[r²SCAN] ordered Hf₂Cd₀.₅Zn₀.₅ (space group Cmmm): density = 11.96 g/cm³, energy above competing phases = 25 meV/atom, cohesive energy = 4.79 eV/atom, states at Fermi level = 0.73 per eV per atom